{"compound": "bare hexagonal La2O3(0001)", "system": "recoil ejection of O from the surface, kick along the outward normal to the O atom, which has 3 O-La bonds to the surface and is outermost, 1.20 nm² cell at 0 K", "method": "r²SCAN", "mean O-La bond length between it and the substrate before the kick [angstrom]": 2.35, "QTAIM charge of the kicked O atom prior to the kick [e]": -1.37, "mean partial charge from Bader analysis on the lanthanum attached to it before momentum transfer [e]": 2.09}